LAK with a full core hole on r2SCAN geometries predicts that an O atom (neighbours Ga at 1.89 Å (which has 5 O), Ga at 1.90 Å (4 O), Ga at 1.93 Å (4 O); 3.84 Å from the defect) at an O vacancy (charge +2; the missing O was bonded to 3 Ga; nearest metals Ga at 1.7 Å, Ga at 2.0 Å, Ga at 2.0 Å, Ga at 3.0 Å and Ga at 3.5 Å) in Ga2O3 with an amorphous structure (broadening width 1 eV, energies corrected to reproduce the experimental peak in ZnO) (remark: not checked against measurements; a learned potential made the glass; includes a lasting rearrangement of the glass) has a peak cross-section of the O K-edge absorption (1st of 3 peaks) of 1.36 Mb, a peak cross-section of the O K-edge absorption (2nd of 3 peaks) of 0.77 Mb and a peak cross-section of the O K-edge absorption (3rd of 3 peaks) of 0.42 Mb.
r2SCAN with half a core hole gives the mean spectrum of 32 random O atoms in amorphous In-Ga-Zn oxide (In:Ga:Zn = 10:1:1) (defect-free, 1 eV broadening, energy scale calibrated to ZnO's measured peak) (remark: not checked against measurements; a learned potential made the glass) a peak cross-section of the O K-edge absorption (1st of 3 peaks) of 0.95 Mb, a peak cross-section of the O K-edge absorption (2nd of 3 peaks) of 0.79 Mb and a peak cross-section of the O K-edge absorption (3rd of 3 peaks) of 0.85 Mb.
LAK with a full core hole on r2SCAN geometries predicts that an O atom (neighbours Zn at 1.85 Å (which has 3 O), Ga at 1.90 Å (5 O), Ga at 1.95 Å (4 O); 3.53 Å from the defect) at an O vacancy (charge 0; the missing O was bonded to 1 In, 1 Ga and 1 Zn; nearest metals Ga at 1.5 Å, In at 1.9 Å, Zn at 3.0 Å, Zn at 3.4 Å and Zn at 3.7 Å) in amorphous InGaZnO4 of low density (5.24 g/cm³) (1 eV broadening, energy scale calibrated to ZnO's measured peak) (remark: not checked against measurements; a learned potential made the glass) has a peak cross-section of the O K-edge absorption (1st of 4 peaks) of 1.03 Mb, a peak cross-section of the O K-edge absorption (2nd of 4 peaks) of 0.94 Mb, a peak cross-section of the O K-edge absorption (3rd of 4 peaks) of 0.71 Mb and a peak cross-section of the O K-edge absorption (4th of 4 peaks) of 0.43 Mb.
r2SCAN with a full core hole gives an O atom (neighbours In at 2.01 Å (which has 5 O), In at 2.08 Å (6 O), In at 2.16 Å (5 O); 2.69 Å from the defect) at an O vacancy (charge +2; the missing O was bonded to 2 In and 2 Zn; nearest metals Zn at 2.2 Å, In at 2.4 Å, In at 2.5 Å, Zn at 2.7 Å and Ga at 3.4 Å) in a-In–Ga–Zn–O with cation ratio In:Ga:Zn = 3:1:1 (broadening width 1 eV, energies corrected to reproduce the experimental peak in ZnO) (remark: not checked against measurements; a learned potential made the glass) a peak cross-section of the O K-edge absorption (1st of 4 peaks) of 0.80 Mb, a peak cross-section of the O K-edge absorption (2nd of 4 peaks) of 0.83 Mb, a peak cross-section of the O K-edge absorption (3rd of 4 peaks) of 0.58 Mb and a peak cross-section of the O K-edge absorption (4th of 4 peaks) of 0.38 Mb.
LAK with a full core hole on r2SCAN geometries predicts that an O atom (neighbours Zn at 1.94 Å (which has 4 O), Zn at 1.97 Å (4 O), Zn at 1.99 Å (4 O), In at 2.25 Å (6 O)) in a-In–Ga–Zn–O with cation ratio In:Ga:Zn = 1:1:2 (pristine structure from quench run 3, 1 eV line broadening, absolute energy scale set by the measured peak of ZnO) (remark: not checked against measurements; a learned potential made the glass) has a peak cross-section of the O K-edge absorption (1st of 3 peaks) of 0.92 Mb, a peak cross-section of the O K-edge absorption (2nd of 3 peaks) of 1.05 Mb and a peak cross-section of the O K-edge absorption (3rd of 3 peaks) of 0.46 Mb.
r2SCAN with half a core hole gives an O atom (neighbours Ga at 1.94 Å (which has 5 O), Zn at 2.05 Å (4 O), In at 2.21 Å (5 O), In at 2.23 Å (6 O); 2.57 Å from the defect) at an O vacancy (charge +2; the missing O was bonded to 3 In and 1 Zn; nearest metals Zn at 2.1 Å, In at 2.4 Å, In at 2.7 Å, In at 2.8 Å and Ga at 3.2 Å) in a-In–Ga–Zn–O with cation ratio In:Ga:Zn = 4:1:1 (broadening width 1 eV, energies corrected to reproduce the experimental peak in ZnO) (remark: not checked against measurements; a learned potential made the glass; includes a lasting rearrangement of the glass) a peak cross-section of the O K-edge absorption (1st of 2 peaks) of 1.08 Mb and a peak cross-section of the O K-edge absorption (2nd of 2 peaks) of 0.99 Mb.
r2SCAN with half a core hole predicts that an O atom (neighbours Ga at 1.85 Å (which has 4 O), Ga at 1.86 Å (4 O), In at 2.20 Å (6 O)) in a-In–Ga–Zn–O with cation ratio In:Ga:Zn = 5:1:3 (pristine structure from quench run 2, 1 eV line broadening, absolute energy scale set by the measured peak of ZnO) (remark: not checked against measurements; a learned potential made the glass) has a peak cross-section of the O K-edge absorption (1st of 2 peaks) of 1.25 Mb and a peak cross-section of the O K-edge absorption (2nd of 2 peaks) of 0.41 Mb.
LAK with a full core hole on r2SCAN geometries predicts that an O atom (neighbours Zn at 1.98 Å (which has 5 O), In at 2.08 Å (5 O), In at 2.18 Å (6 O), Zn at 2.38 Å (5 O)) in a-In–Ga–Zn–O with cation ratio In:Ga:Zn = 5:1:6 (pristine structure from quench run 1, 1 eV line broadening, absolute energy scale set by the measured peak of ZnO) (remark: not checked against measurements; a learned potential made the glass) has a peak cross-section of the O K-edge absorption (1st of 3 peaks) of 1.03 Mb, a peak cross-section of the O K-edge absorption (2nd of 3 peaks) of 0.70 Mb and a peak cross-section of the O K-edge absorption (3rd of 3 peaks) of 0.42 Mb.
LAK with a full core hole on r2SCAN geometries predicts that an O atom (neighbours Ga at 1.85 Å (which has 4 O), Ga at 1.99 Å (4 O), Zn at 1.99 Å (4 O), In at 2.37 Å (5 O); 2.45 Å from the defect) at an O vacancy (charge 0; the missing O was bonded to 2 In and 1 Ga; nearest metals In at 1.6 Å, Ga at 1.9 Å, In at 2.0 Å, Ga at 3.2 Å and Ga at 3.2 Å) in amorphous In-Ga-Zn oxide (In:Ga:Zn = 1:3:2) (1 eV broadening, energy scale calibrated to ZnO's measured peak) (remark: not checked against measurements; a learned potential made the glass) has a peak cross-section of the O K-edge absorption (1st of 3 peaks) of 0.94 Mb, a peak cross-section of the O K-edge absorption (2nd of 3 peaks) of 1.10 Mb and a peak cross-section of the O K-edge absorption (3rd of 3 peaks) of 0.40 Mb.
r2SCAN with a full core hole predicts that an O atom (neighbours Zn at 2.00 Å (which has 5 O), In at 2.03 Å (5 O), In at 2.05 Å (4 O); 2.31 Å from the defect) at an O vacancy (charge +2; the missing O was bonded to 2 In and 2 Zn; nearest metals In at 2.1 Å, Zn at 2.6 Å, Zn at 2.6 Å, In at 2.7 Å and Zn at 3.2 Å) in amorphous In-Zn-O with In:Zn = 1:3 (broadening width 1 eV, energies corrected to reproduce the experimental peak in ZnO) (remark: not checked against measurements; a learned potential made the glass; includes a lasting rearrangement of the glass) has a peak cross-section of the O K-edge absorption (1st of 4 peaks) of 0.72 Mb, a peak cross-section of the O K-edge absorption (2nd of 4 peaks) of 0.70 Mb, a peak cross-section of the O K-edge absorption (3rd of 4 peaks) of 0.87 Mb and a peak cross-section of the O K-edge absorption (4th of 4 peaks) of 0.40 Mb.
r2SCAN with half a core hole predicts that an O atom (neighbours Zn at 1.92 Å (which has 4 O), Zn at 1.98 Å (4 O), In at 2.03 Å (5 O)) in a-In–Ga–Zn–O with cation ratio In:Ga:Zn = 1:3:6 (quench 4, defect-free, rearranged to lower energy, 1 eV broadening, energies calibrated to expt. ZnO peak) (remark: not checked against measurements; a learned potential made the glass) has a peak cross-section of the O K-edge absorption (1st of 5 peaks) of 0.75 Mb, a peak cross-section of the O K-edge absorption (2nd of 5 peaks) of 0.98 Mb, a peak cross-section of the O K-edge absorption (3rd of 5 peaks) of 0.98 Mb, a peak cross-section of the O K-edge absorption (4th of 5 peaks) of 0.54 Mb and a peak cross-section of the O K-edge absorption (5th of 5 peaks) of 0.45 Mb.
LAK with a full core hole on r2SCAN geometries predicts that an O atom (of a hydroxyl; neighbours In at 2.07 Å (which has 4 O), In at 2.18 Å (5 O); H at 0.981 Å; 0.98 Å from the defect) at interstitial H (charge +1; as a hydroxyl; nearest metals In at 2.6 Å, In at 2.7 Å, Ga at 2.8 Å, In at 2.8 Å and Ga at 2.9 Å) in amorphous In-Ga-O with In:Ga = 1:1 (broadening width 1 eV, energies corrected to reproduce the experimental peak in ZnO) (remark: not checked against measurements; a learned potential made the glass) has a peak cross-section of the O K-edge absorption (the only peak) of 1.30 Mb.
LAK with a full core hole on r2SCAN geometries gives an O atom (neighbours Zn at 2.00 Å (which has 4 O), Zn at 2.00 Å (4 O), Ga at 2.09 Å (5 O), In at 2.16 Å (6 O)) in amorphous In-Ga-Zn oxide (In:Ga:Zn = 3:1:2) (defect-free, quenched sample 1, 1 eV broadening, energy scale calibrated to ZnO's measured peak) (remark: not checked against measurements; a learned potential made the glass) a peak cross-section of the O K-edge absorption (1st of 4 peaks) of 0.82 Mb, a peak cross-section of the O K-edge absorption (2nd of 4 peaks) of 0.74 Mb, a peak cross-section of the O K-edge absorption (3rd of 4 peaks) of 0.74 Mb and a peak cross-section of the O K-edge absorption (4th of 4 peaks) of 0.63 Mb.
r2SCAN with half a core hole gives an O atom (neighbours Ga at 1.84 Å (which has 4 O), In at 2.08 Å (5 O), In at 2.13 Å (5 O); 2.16 Å from the defect) at an O vacancy (charge +2; the missing O was bonded to 4 In; nearest metals In at 2.3 Å, In at 2.3 Å, In at 2.5 Å, In at 3.0 Å and In at 3.2 Å) in amorphous In-Ga-O with In:Ga = 3:1 (broadening width 1 eV, energies corrected to reproduce the experimental peak in ZnO) (remark: not checked against measurements; a learned potential made the glass; includes a lasting rearrangement of the glass) a peak cross-section of the O K-edge absorption (1st of 2 peaks) of 1.36 Mb and a peak cross-section of the O K-edge absorption (2nd of 2 peaks) of 0.40 Mb.
r2SCAN with half a core hole predicts that an O atom (neighbours Zn at 1.90 Å (which has 4 O), Zn at 1.92 Å (4 O), Zn at 2.00 Å (4 O), Zn at 2.01 Å (5 O)) in a-In–Ga–Zn–O with cation ratio In:Ga:Zn = 4:2:3 (pristine structure from quench run 1, 1 eV line broadening, absolute energy scale set by the measured peak of ZnO) (remark: not checked against measurements; a learned potential made the glass) has a peak cross-section of the O K-edge absorption (1st of 3 peaks) of 1.25 Mb, a peak cross-section of the O K-edge absorption (2nd of 3 peaks) of 1.14 Mb and a peak cross-section of the O K-edge absorption (3rd of 3 peaks) of 0.62 Mb.
LAK with a full core hole on r2SCAN geometries gives an O atom (of a hydroxyl; neighbours In at 2.19 Å (which has 5 O), In at 2.48 Å (6 O), In at 2.56 Å (6 O); H at 0.969 Å; 0.97 Å from the defect) at interstitial H (charge +1; as a hydroxyl; nearest metals Zn at 2.3 Å, Zn at 2.5 Å, In at 2.6 Å, Zn at 2.9 Å and In at 2.9 Å) in amorphous In-Zn-O with In:Zn = 1:1 (broadening width 1 eV, energies corrected to reproduce the experimental peak in ZnO) (remark: not checked against measurements; a learned potential made the glass) a peak cross-section of the O K-edge absorption (1st of 3 peaks) of 1.42 Mb, a peak cross-section of the O K-edge absorption (2nd of 3 peaks) of 0.80 Mb and a peak cross-section of the O K-edge absorption (3rd of 3 peaks) of 0.45 Mb.